Q: What does HSE06 give for Si at the Sb position (Si_Sb) in tetragonal RbSrSb (space group P4/nmm, No. 129) (1 in every 8 substituted)?
A: The theoretical max. energy gap near EF is 0.837 eV, the theoretical electronic gap between occupied and empty levels is 0.837 eV, the net μ_spin per cell is 1 μ_B and the max. atomic spin moment ms is 0.178 μ_B.

Q: What does r²SCAN give for hexagonal Hf2GaN (10-10) (space group P63/mmc, No. 194) (8.3 Å slab)?
A: The ⟨dNN⟩ is 2.337 angstrom, the film thickness t from the outermost nuclear positions is 7.102 angstrom and the smallest interatomic separation is 2.177 angstrom.

Task: estimate the PBEsol result for S substituting for N (site 4 of 4) in YSc6N7 (space group Immm) (1 in 14).
Answer: density of states N(E) averaged over approximately EF ± 0.4 eV 0.084 states/eV per atom

Task: estimate the LDA+SOC result for hexagonal Ti3IrRhIn3 (space group P-6, No. 174).
Answer: density of states N(E) averaged over approximately EF ± 0.4 eV 0.643 states/eV per atom